Calculated properties

Formula, Space group, Theory, Result
Si₉O₁₆(OH)₄, I4̄, DD-r²SCANH, energy by which the lowest direct gap exceeds the band gap with the DD-r2SCANH functional 0.08 eV
Li₄MgWO₆, C2, r²SCANh, magnetic moment per atom 0.00 μB per atom
Be₂Ti₂ON₂, R3̄m, r²SCAN+rVV10, crystal density 4.60 g/cc; formation energy ΔE_cp relative to the most competing phases 393 meV per atom; crystal binding energy relative to isolated atoms 5.94 eV/atom; density of states at the Fermi energy 0.32 per eV per atom
iron oxychloride, I4/m, r²SCAN+rVV10, "max. atomic moment 3.61 μB; net magnetization 0.00 T; lowest energy among non-FM spin configurations, referenced to FM -292.9 meV per magnetic atom"